Calculated properties

We ran DFT-LDA on As2S2O (space group C2) (remark: doubtful) and found that its harmonic mean of the directional hole effective masses is 1.662 mₑ.
When the (11-20) surface plane of La2PAs (space group R-3m) (6.4 Å thin film) is calculated with r²SCAN+rVV10, the density of states within about 0.2 eV of the Fermi energy is 0.506 states/eV per atom.
When the (010) surface plane of Ta3O7F (space group Cmmm) (5.3 Å thin film) is calculated with hybrid DFT (HSE06), the calculated band gap Eg is 3.9 eV.
When the (010) surface plane of lanthanum ruthenium telluride La3RuTe (space group C2/m) (8.6 Å thin film) is calculated with hybrid DFT (HSE06) (remark: doubtful: it includes the strain energy of another functional's geometry), the E_surf is 0.7 J m⁻².
We ran DFT (r2SCAN) on In substituting for Sn in SnGe11 (space group Cm) (1 in 4) and found that its density of states within about 0.4 eV of the Fermi energy is 0.097 states/eV per atom.
When a (010) film of TaPt2Si3 (about 9 Å thick (on the ordered crystal's own axes)) is calculated with DFT (PBEsol), the density of states within about 0.2 eV of the Fermi energy is 0.423 states/eV per atom.
We ran r²SCAN-L on the (001) surface of RuNi4 (space group Immm) (6.2 Å film) and found that its density of states within about 0.2 eV of the Fermi energy is 1.217 states/eV per atom.
We ran hybrid DFT (HSE06) on the (10-10) surface plane of thallium manganese tin chloride Tl2MnSnCl6 (space group R-3) (8.6 Å thin film) (remark: not the ground state) and found that its electron affinity (EA) is 2.6 eV.
When Sb substituting for Pd in L12 PdCu3 (space group Pm-3m) (1 in 8) is calculated with hybrid DFT (HSE06), the substitution energy is 0.4 eV.
When substitutional Cl on the Te site (4-fold site) in platinum silver telluride Pt4AgTe8 (space group I-4m2) (1 out of 16) is calculated with hybrid DFT (HSE06), the density of states within about 0.4 eV of the Fermi energy is 0.254 states/eV per atom.
When substitutional Mg on the Pt site in Cu3Au-type VPt3 (Mg doping level: 16.7%) is calculated with DFT (PBEsol), the mean dopant–neighbour distance over the 12 closest atoms is 2.748 Å and the volume change per atom is 1.210 %.
When substitutional Au on the Rh site in La-Rh-Ni compound La2Rh3Ni (space group R-3m) (1 out of 12) is calculated with optB88-vdW, the density of states within about 0.4 eV of the Fermi energy is 0.657 states/eV per atom.
We ran DFT (PBEsol) on LiAg5I6 (space group P31m) and found that its E_f is -0.5 eV/atom.
We ran HISS on Te substituting for S (4-fold site) in Zr5S8 (space group R-3m) (1 in 32) (remark: doubtful: the cell isn't fully relaxed) and found that its density of states within about 0.4 eV of the Fermi energy is 0.202 states/eV per atom.
When the (010) surface plane of strontium silver chromium telluride SrAgCrTe3 (space group P2_1/m) (8.4 Å thin film) is calculated with BEEF-vdW, the maximum site-projected spin moment is 3.251 μB.
When Ba2MgP2 (space group Cmc21) is calculated with PET-OMat-S (machine-learned potential), the softest optical mode frequency at q = 0 (negative if unstable) is 56.29 cm⁻¹.